| Formula | Symmetry | Case | Theory | Remark | Result | expt. |
|---|---|---|---|---|---|---|
| Ti₃Ge₃Sb₂S | P4/nmm, no. 129 | - | DFT-r2SCAN | - | formation energy -0.60 eV per atom | - |
| Ir2Be | I4/mcm | (101) surface | DFT-PBE | - | work function 5.13 eV | - |
| (111)-oriented IrCu₇ surface | Fm3̄m, no. 225 | - | RPBE | - | adsorption energy of C by RPBE 2.48 eV | - |
| Au₂Be | I4/mcm, no. 140 | - | DFT-PBE | - | calculated band gap 0.00 eV | - |
| (0001)-oriented SrCu surface | P6₃/mmc, no. 194 | - | RPBE | - | barrier to splitting gaseous NH3 in RPBE 0.83 eV; barrier to splitting adsorbed NH3 in RPBE 1.29 eV; transition-state energy for splitting NH3 in RPBE 0.83 eV; adsorption energy of whole NH3 in RPBE -0.45 eV; energy of NH3's fragments side by side in RPBE -1.06 eV | - |
| NC–Si–S–Si–F surface dimer under +1.6% strain | - | - | DFT-PBE | - | strain and crowding energy 0.61 eV per dimer | - |
| AlP region 1.1 µm thick with a doping level of 1 × 10¹⁵ cm⁻³ | - | - | VASP (PBE) | - | breakdown voltage 62.2 V; electrons' ionisation threshold 3.20 eV | - |
| (001)-oriented CsLiPt₃Ga₄ surface | P4/mmm, no. 123 | another cut | DFT-PBE | - | surface energy 0.37 J/m² | - |
| Ge(111) terminated with 2/3 CF₃ and 1/3 As | - | - | DFT-PBEsol | - | grafting energy 0.476 eV per site | - |
| Y2Rh2Al | C2/c | (11-1) surface | RPBE | - | adsorption energy of N by RPBE -1.19 eV | - |
| Ca3Ni8Ag | R-3m | interstitial H | DFT-r2SCAN | - | binding energy of one added H atom 0.59 eV; volume that one added H atom takes up 2.5 Å³; change of the cell's net moment with one H atom added -0.42 μB | - |
| Lu₂Co | I4/mcm, no. 140 | - | DFT-r2SCAN | - | net magnetic moment 0.00 μB per atom | - |
| Sr2Pd6B | Fm-3m | - | DFT-PBEsol | - | density 9.21 g/cm³; states at Fermi level 0.18 per eV per atom | - |
| Zn₃S₂F₂ | P4₂/nmc, no. 137 | - | r2SCAN+rVV10 | - | volume 15.6 Å³ per atom | - |
| ZnTe with 5% CdTe, doped with 10^19.3 cm⁻³ P, grown at 1000 °C with anion share 0.4 | - | - | HSE (33% exact exchange) defect energies in mass action | in holes, at the solubility limit | log10 of the doping limit per cm³ 19.38 | - |
| equimolar monolayer of CN, fluorine and iodine on the silicon (111) surface under a strain of −1% | - | - | DFT-HSE06 | - | ionisation potential 6.98 eV; electron affinity 5.95 eV | - |
| YTeCl | Pmmn | - | vdW-DF-cx | - | net magnetic moment 0.00 μB per atom | - |
| (110)-oriented Pt₂PdSi surface | I4/mcm, no. 140 | - | DFT-r2SCAN | - | surface energy 1.70 J/m² | - |
| Li₂SnPoO₆ | Pnn2, no. 34 | - | DFT-r2SCAN | - | formation energy -1.53 eV per atom | - |
| K₄CdAs₂ | R3̄m, no. 166 | - | DFT-HSE06 | - | calculated least direct gap 1.33 eV | - |
| Ba₄Sr₂Al₉ | R3̄m, no. 166 | - | DFT-r2SCAN | - | density 3.74 g/cm³; energy above competing phases 16 meV/atom; cohesive energy 3.22 eV/atom; states at Fermi level 0.51 per eV per atom | - |
| Pt/Ru(0001) at −2% strain, 250 °C, 10000 Pa | - | - | RPBE | - | lowest exchange energy with the second layer 1.01 eV; barrier of O + H 0.70 eV; barrier of OH + H 0.29 eV | - |
| Na₃InCl₆ | P2₁/c, no. 14 | H interstitial defect | r2SCAN+rVV10, against HSE06's band edges | - | interstitial hydrogen's donor level below the conduction-band bottom 1.41 eV; defect's acceptor level, above the valence-band top 3.78 eV; defect's deepest level, from the nearer band edge 1.41 eV | - |
| silicon containing 10^20.25 boron atoms per cm³ and grown at 700 °C | - | - | VASP (PBEsol with hybrid band edges) | - | log10 of the holes per cm³ 20.25; acceptor level 0.0274 eV; supersaturation 0.600 eV | - |
| Ag₂TiO₃ | C2/m, no. 12 | - | r2SCAN+rVV10 | - | formation energy -1.76 eV per atom | - |
| MnBrCl | P2/m, no. 10 | - | r2SCAN+rVV10 | - | exfoliation energy without the dispersion term 1.9 meV/Å² | - |
| CaB2C2 | I4/mcm | - | r2SCAN+rVV10 | - | net magnetic moment 0.00 μB per atom | - |
| Lu₂Pd | I4/mmm, no. 139 | compare: structure | DFT-PBEsol | - | band gap in PBEsol 0.00 eV | - |
| Heusler Pd₂HfAl | Fm3̄m, no. 225 | - | DFT-r2SCAN | - | calculated band gap 0.00 eV | band gap 0 eV (L2_1, a metal, no gap) |
| (311)-oriented C surface | Fd3̄m, no. 227 | - | DFT-r2SCAN | - | semilocal electron affinity 2.03 eV; semilocal ionisation energy 6.39 eV | C (diamond, Fd-3m): electron affinity -1.3 eV (hydrogen-terminated surface), ionisation energy 6.02 eV (single crystal, photoelectric threshold, type IIb, photoemission) |
| GaN, doped with 10^15 cm⁻³ Mg, grown at 1000 °C with anion share 1 and 10^0 bar of hydrogen, annealed at 1000 °C | - | - | Our DFT code (r2SCAN) | hydrogen from H2 or its compound with the anion, whichever gives it the lower chemical potential | Fermi level at 300 K 0.298 eV; acceptor level 0.218 eV | - |
| KCu₅S₃ | Aem2, no. 39 | - | DFT-r2SCAN | - | formation energy -0.41 eV per atom | - |